Computed values

Mo3Si [Pm-3n], In migration by the interstitial mechanism by RPBE on r2SCAN geometries (remark: not checked against measurements) → barrier to long-range 3D migration 2.76 eV, dissolution energy of In at the rate-limiting saddle point (reference: bulk indium) 10.33 eV
α-alumina, vacancy–Hf defect pair (V_O–Hf_Al), charge -2, spin 1/2, about C1 symmetry, nucleus: Al with 5 O at 1.85 to 2.13 Å, 2.59 Å from the atom with the most spin by hybrid DFT (HSE06) → ²⁷Al quadrupolar coupling constant -16.6 MHz, asymmetry parameter η 0.38, spin density integrated over the atom's Voronoi cell 0.060 electrons, net s-electron spin within the atom's projector augmented-wave sphere 0.007 electrons, l = 1 component of the spin population in the atom's PAW sphere 0.008 electrons, atomic d spin population ρd (PAW sphere) 0.004 electrons
HCOOH* → HCO* + OH* on CH₂CHCH₂-precovered Rh(211) (2.8 CH₂CHCH₂/nm²), supercell area of 1.07 nm² by r2SCAN+rVV10//rev-vdW-DF2 (remark: the same calculation in rev-vdW-DF2 missed its lab check on clean surfaces' barriers; the layer rearranges into a higher form than its reference, and a lower one may exist; any barrier to entering the layer is left out; the slab's lower magnetic state isn't used) → apparent activation barrier, referenced to the gas-phase reactant -0.27 eV
a single W adatom on Ta(110) with Ir in a quarter of its top layer by r2SCAN+rVV10 (remark: not checked against measurements; the added element's arrangement is assumed) → lowest hopping diffusion barrier 1.931 eV, activation energy for adatom exchange with a surface atom 1.296 eV
InP (indium phosphide), In self-interstitial, lowest-energy configuration for each charge state by DD-r2SCAN → Ω_rel for q = +1 with EF at the valence-band maximum 31.5 Å3, relaxation volume ΔV_rel of the +1 charge state, Fermi energy at the conduction band edge 45.6 Å3, slope of defect formation energy vs. (001) biaxial tensile strain, charge state +1, Fermi level at VBM -127 meV/%, strain derivative of the defect formation energy under uniaxial tension along [110], charge state +1, Fermi level at the VBM -63 meV/%
parallel bilayer of GaS with its upper layer shifted 1/6 of the cell's long diagonal from AbbA AbbA stacking, under a vertical pressure of 8 GPa, sites lettered from the bottom, anions in capitals, AbbA BccB is at 1/3 by r2SCAN+rVV10 (remark: not checked against measurements) → E − E(AbbA BccB), or H − H(AbbA BccB) 209.17 meV per unit cell, interlayer spacing d (between the facing atomic planes) 2.844 Å, potential step (top vacuum minus bottom vacuum) -10.3 mV
Al(111) (clean surface), O atom (bonded to 3 Al of the surface) of the adsorbed product of the step OMe* → O* + CH3* (earlier: OMe is adsorbed alone), coverage 0.91 × 10¹⁴ cm⁻² by r2SCAN on r2SCAN+rVV10 geometries (remark: the product may have lower forms) → O Bader charge (ground state) -1.76 e, Bader charge on O in the core-hole state, including the charge of the hole -1.07 e, gain in QTAIM electron population of the adsorbate due to the core hole (exaggerates the charge transfer) 0.32
a C dangling bond (backed by three Si, a C adatom over a second-layer C) with added NH2 near the interface of SiO2 on the polar faces of 4H-SiC, 0.4 Å into the amorphous SiO2 from interface 1, the Si face, (0001), of 4H-SiC against SiO2 by HISS (remark: one site in one model; the site was built around H, so may be tight; a lower structure may be missing; the passivant also bonds to other atoms; the defect moves or rebonds away from this site; not checked against measurements) → dissociation energy into the defect plus a free NH₂ radical (positive if bound), charge +1 conserved 3.08 eV, binding energy (positive if bound) relative to a free NH2 radical (Fermi level at the VBM of 4H-SiC) 4.44 eV, binding energy (positive if bound) relative to a free NH2 radical (Fermi level at mid-gap of 4H-SiC) 3.08 eV
monoclinic zirconia [P2₁/c, no. 14], Os at the Zr position, charge +1, spin 3/2, about C1 symmetry, nucleus: Os with 6 O at 1.90 to 2.04 Å, part of the defect and with the most spin by r2SCAN on HSE06 geometries → spin density integrated over the atom's Voronoi cell 2.023 electrons
AlH3(N(CH3)3) adsorbed on Al/Sc-terminated Al3Sc(111) precovered with 7.7 Br per nm², 1.16 nm² cell by r2SCAN+rVV10//rev-vdW-DF2 (remark: the same calculation in rev-vdW-DF2 missed its lab check on clean surfaces; an adsorbed state may be short-lived; only a state on top of the layer, and a chemisorbed one may have been missed; it may split as it lands) → surface binding energy of the adsorbate, Eb (negative if bound) -0.40 eV
Ti_W in free-standing monolayer 2H-WSe₂ under 2% biaxial compressive strain by r2SCAN+rVV10 (remark: such values missed their lab check) → transition level ε(+/0) measured from the VBM -0.20 eV, transition level ε(+/0) measured down from the CBM 1.97 eV, (+1/0) charge transition level relative to the vacuum level -5.47 eV, transition level ε(0/-) measured from the VBM 0.59 eV, transition level ε(0/-) measured down from the CBM 1.17 eV, (0/-1) charge transition level relative to the vacuum level -4.67 eV
cubic BAs [F-43m], Zr migration by the interstitial mechanism, path: the lowest for long-range travel, charge 0 by DFT (r2SCAN) (remark: a doubtful electronic state; not checked against measurements) → migration energy Em at ΔV/V0 = -1.5% (hydrostatic) 2.323 eV, migration energy Em at ΔV/V0 = +1.5% (hydrostatic) 2.108 eV, Em at -2% biaxial (001) in-plane strain, most favourable orientation 2.200 eV, Em at +2% biaxial (001) in-plane strain, most favourable orientation 1.817 eV
C [Fd-3m], Si on C's site next to interstitial H, net spin 1 μB at charge 0 and 0 μB at charge -1, in a metastable form at charge -1 by hybrid DFT (HSE06) (remark: the pair isn't bound at some charges; such values missed their lab check) → emission FWHM at 0 K for electron capture in charge state 0 0.31 eV, 0 K emission peak width (FWHM) for capture of a VBM hole by the -1 charge state 0.29 eV
substitutional N on an O site near the amorphous Al₂O₃/amorphous In₃GaZn₂O₈ interface, distance to interface 1 = 0.1 Å, in a-In₃GaZn₂O₈, nearest neighbors 1 × Al, 1 × Ga, 1 × In by hybrid DFT (HSE06) (remark: one site in one model; the glass itself may hold the carrier; includes a wider rearrangement of the stack; not converged with the cell's size; an unsure charge correction; its depth differs with its charge; this method missed its lab check; includes rebonding) → vertical charge transition level above the VBM of amorphous In₃GaZn₂O₈ (charge +3 → +4) 0.21 eV, Franck-Condon relaxation energy in charge state +4 after the vertical transition from +3 1.75 eV, ΔQ (+4/+3) 7.7 amu^½ Å
Ge (germanium), Hg at a substitutional site, lowest-energy configuration for each charge state by hybrid DFT (HSE06) (remark: the spin is unsure) → thermodynamic transition level ε(0/-1) relative to the valence band maximum at a hydrostatic volumetric strain of -1.5% 0.124 eV, thermodynamic transition level ε(0/-1) relative to the valence band maximum at a hydrostatic volumetric strain of +1.5% 0.119 eV, Ev-referenced 0/-1 charge-state transition energy at -2% biaxial strain in the (001) plane, most favourable orientation 0.095 eV, (0/-1) charge transition level above the VBM at -1% strain under uniaxial stress along [110], most favorable defect orientation 0.035 eV, (0/-1) charge transition level above the VBM at +1% strain under uniaxial stress along [110], most favorable defect orientation 0.103 eV
amorphous oxide with a metal composition of In:Ga:Zn = 1:1:2, Zn atom (bonded to 4 O; 3.62 Å from the defect) at interstitial H (charge -1; as a hydroxyl; nearest metals Zn at 2.5 Å, Zn at 2.5 Å, Zn at 2.7 Å, Ga at 2.8 Å and In at 3.1 Å) by HSE06 on r2SCAN geometries (remark: such values missed their lab check; a learned potential made the glass; it may ionize in a larger cell; metals trap two of the electrons, and in HSE06 such forms are almost never as stable as charge +1; includes a lasting rearrangement of the glass) → ⁶⁷Zn C_Q 20.0 MHz
amorphous In-Ga-Zn oxide (In:Ga:Zn = 1:3:6), O atom (of a hydroxyl; neighbours Ga at 1.96 Å (which has 5 O), Zn at 2.00 Å (4 O); H at 0.976 Å; 0.98 Å from the defect) at interstitial H (charge +1; as a hydroxyl; nearest metals Ga at 2.4 Å, Zn at 2.6 Å, Zn at 2.6 Å, Ga at 2.8 Å and Zn at 3.1 Å) by r2SCAN ΔSCF (remark: a learned potential made the glass; without the cell's charged background, about 0.2 eV higher per unit of positive charge) → O 1s core-level shift (CLS) from the mean O binding energy in the pristine film 1.25 eV
4H-SiC [P63mc], Ga on Si's site next to interstitial F, 4H polytype, charge -1, spin 1/2, on the hexagonal site of Si, about C1 symmetry, nucleus: F with 2 Si at 1.79 to 1.97 Å and 1 Ga at 1.95 Å, part of the defect, 2.25 Å from the atom with the most spin by hybrid DFT (HSE06) (remark: this charge is never the stable one; in a test radical the isotropic part was over 25% off the all-electron value) → a_iso(¹⁹F) 193 MHz, anisotropic ¹⁹F hyperfine constant b (A∥ = a + 2b) 109 MHz
wurtzite GaN [P63mc], As on N's site next to Be on Ga's site, in its lowest form at each charge by hybrid DFT (HSE06) (remark: not checked against measurements) → transition level ε(0/-) measured from the VBM 1.43 eV, dε(0/-1)/dP, referenced to the VBM 7 meV/GPa, linear pressure coefficient of E_CBM − ε(0/-1) 31 meV/GPa
clean InAs(110), etch step (*AsF)(*F)2InF → the surface without it + InF3(g) (InF3 leaving; once the site has reacted with 3 F2), 1.57 nm² supercell by r2SCAN+rVV10 (remark: not checked against measurements; it's only for a move to another site) → ΔEr for forming the adsorbed products, before they desorb 0.00 eV
amorphous oxide with a metal composition of In:Ga:Zn = 5:1:3, In atom (bonded to 6 O; 3.67 Å from the defect) at an O vacancy (charge 0; the missing O was bonded to 2 In and 2 Zn; nearest metals Zn at 1.5 Å, In at 1.9 Å, In at 2.0 Å, Zn at 2.9 Å and Zn at 3.5 Å) by DFT (r2SCAN) (remark: not checked against measurements; a learned potential made the glass; the structure isn't a minimum in HSE06; with the core hole its sign may differ) → initial-state contribution to the In 1s binding energy shift from the average over In atoms in the defect-free film -0.12 eV, In 1s BE shift (initial state only, same atom, defective minus pristine) -0.09 eV
Mo(110), with half a layer of O in threefold hollows (2×1), F atom (bonded to C; one of 3 alike) of intact adsorbed hexafluorobutadiene, coverage 0.89 per nm² by PBEsol ΔSCF on r2SCAN+rVV10 geometries (remark: not checked against measurements; a bond of the surface opens) → ΔEB(F 1s) + Φ(adsorbate-free surface), relative to the average over 3 F bonded to C in gaseous C₄F₆ -2.92 eV
a-HfO₂ on monolayer WSe₂, O atom (bonded to 1 H at 0.96 Å and 2 Hf at 2.07 to 2.19 Å; 2.6 Å from the defect's centre; 1.6 Å into the amorphous HfO2 from the interface) at interstitial H (charge -1; 1.2 Å into the amorphous HfO2 from the interface) in a stack by HSE06 ΔSCF on HSE06+D3(BJ) geometries (remark: atoms' shifts narrowly missed their lab check; one small model of the interface) → O 1s CLS vs. mean BE inside defect-free a-HfO₂ 0.95 eV
interfacial S in the Ru(0001)/N-TiN(111) coincidence interface (N-terminated TiN), solute on the most open Ru site, one per 1.01 nm², 16:13 cell match, 13.9° rotation, TiN strain 0.3% and 0.3% by DFT (r2SCAN) (remark: not checked against measurements; an idealized interface, with no sites tried inside the TiN) → solute segregation energy, referenced to a substitutional site in bulk Ru (negative values favour segregation) -0.23 eV
amorphous gallium-zinc oxide (5:1 Ga:Zn), O atom (neighbours Ga at 1.81 Å (which has 4 O), Ga at 1.82 Å (4 O), Zn at 2.09 Å (4 O)), quenched sample no. 8, free of defects, convolved with a 1 eV broadening function, energies calibrated on the observed peak of ZnO by r2SCAN with half a core hole (remark: such values missed their lab check; a learned potential made the glass) → oxygen K-edge XAS onset (0.25 Mb cross-section threshold) 532.75 eV, O K-edge XAS centroid (528–548 eV) 539.34 eV, oxygen K-edge absorption peak energy (1st of 3 peaks) 535.2 eV, O K-edge XAS peak position (peak 2 of 3) 537.9 eV, O K-edge XANES peak position (peak 3 of 3) 541.5 eV
polar o-Hf₀.₅Zr₀.₅O₂ with 6.25% of the cations replaced by Sr and 3.12% of the O sites left vacant as compensation, lattice-matched to the polar phase's (111) plane under 0% biaxial strain, own minimum-energy orientation, cation disorder from a single Hf₁₅Zr₁₅Sr₂O₆₂ SQS by r2SCAN+rVV10 → effective CN of Sr 6.2, mean bond distance of Sr to its bonded neighbours 2.452 Å, effective CN of Hf 6.6, mean bond distance of Hf to its bonded neighbours 2.126 Å, effective CN of Zr 6.4, mean bond distance of Zr to its bonded neighbours 2.138 Å
the reaction HCOOH* → HCOO* + H* on Ru(0001) precovered with 1.9 (MeCp) per nm², 1.59 nm² cell by harmonic transition-state theory on RPBE//rev-vdW-DF2 (remark: any barrier to entering the layer is left out) → common logarithm of the reaction probability per surface collision from the gas phase at 300 °C, layer blocking not included -3.9
gaseous SnMe(NMe2), name: (dimethylamido)(methyl)tin by binary-encounter-Bethe (BEB) theory on G0W0 levels//ωB97X-D3(BJ) (remark: this method missed its lab check) → total electron-impact ionization cross section at the peak 16.8 Å²
Pd(111) with F at the transition state for inward diffusion, 6 F adatoms per cell (10.1 per nm²), the least tightly bound one between its lowest-energy adsorbed and absorbed (up to 2.15 Å deep) states, the rest staying on the surface by rev-vdW-DF2 (remark: the saddle leads to a state with a displaced host atom) → maximal host-lattice displacement u_max produced jointly by all F atoms in the cell 1.54 Å, substrate deformation energy per supercell caused by all its F atoms 2.09 eV
interstitial O₂ molecule in 1:2:1 amorphous In-Ga-Zn oxide (ratio In:Ga:Zn), averaged over void-adjacent sites by HSE06 (relaxed in HSE06) (remark: a learned potential made the glass; not checked against measurements; it may sooner change its charge at most sites; a lower hop is often missed; one hop doesn't show how mobile it is; the sites that gave a value needn't be typical) → lowest single-hop migration barrier of O₂ in charge state 0 2.16 eV
AlN (aluminum nitride), N–Ga defect pair (Nᵢ–Ga_Al), charge +2, spin 1/2, about C1 symmetry, nucleus: Al with 4 N at 1.83 to 1.95 Å, 2.79 Å from the atom with the most spin by DD-PBE0 on HSE06 geometries (remark: the isotropic part lacks core polarization) → isotropic component of the aluminum-27 hyperfine interaction 45.7 MHz, ²⁷Al dipolar hyperfine coupling b (A∥ = a_iso + 2b) 8.68 MHz
amorphous In-Ga-Zn oxide (In:Ga:Zn = 4:2:3), Zn atom (bonded to 4 O; 2.98 Å from the defect) at an O vacancy (charge 0; the missing O was bonded to 1 In, 1 Ga and 1 Zn; nearest metals Ga at 1.7 Å, Zn at 1.9 Å, In at 2.4 Å, Zn at 3.0 Å and Zn at 3.5 Å) by HSE06 on r2SCAN geometries (remark: such values missed their lab check; a learned potential made the glass) → ⁶⁷Zn C_Q 51.9 MHz